When TaNbMoSi6 [P2] is calculated with LDA (remark: doubtful: it includes the strain energy of another functional's geometry), the E$_{form}$ is -0.57 eV per atom.
We ran MS2 on Sr$_2$NF (strontium nitride fluoride) [R$\bar{3}$m, #166] (remark: doubtful: it includes the strain energy of another functional's geometry) and found that its E$_{form}$ is -1.83 eV per atom.
When V$_2$TiHfO$_8$ [Cmm2, #35] is calculated with revPBE (remark: doubtful: it includes the strain energy of another functional's geometry), the E$_{form}$ is -2.54 eV per atom.
We ran PET-OMat-S (machine-learned potential) on FeSb$_2$ (iron diantimonide) [Pnnm, #58] (started as Pnnm) and found that its E$_{form}$ is -0.03 eV per atom. In experiments on it, the formation enthalpy is -15.1 kJ/mol (298 K).
When ordered Ge$_{0.75}$Si$_{0.25}$ [P6$_3$mc, #186] is calculated with revPBE (remark: doubtful: it includes the strain energy of another functional's geometry), the E$_{form}$ is 0.03 eV per atom.
We ran GGA-PBE on SiC (carborundum) [Pmma, #51] and found that its E$_{form}$ is 0.50 eV per atom. Measurements on SiC (cubic, beta, F-43m) find a formation enthalpy of -65.3 kJ/mol (298.15 K).
When MoSeTe [R3m] is calculated with LDA, the E$_{form}$ is -0.48 eV per atom.
When HgCdSeTe [Pmm2, #25] is calculated with r²SCAN, the E$_{form}$ is -0.42 eV per atom.
When Zn$_2$ScAu [Fm$\bar{3}$m, #225] is calculated with GGA-PBEsol, the E$_{form}$ is -0.52 eV per atom.
When rock-salt ZrN [Fm-3m] is calculated with GGA-PBE, the E$_{form}$ is -1.83 eV per atom. When it is measured, the formation enthalpy is -87 kcal/mol (298 K).
When TiNbSr$_2$O$_6$ [I4/m, #87] is calculated with r²SCAN (remark: doubtful: it includes the strain energy of another functional's geometry), the E$_{form}$ is -3.27 eV per atom.
We ran MACE-MPA-0 (machine-learned potential) on ZrSrO$_2$S [P4/mmm, #123] and found that its E$_{form}$ is -2.73 eV per atom.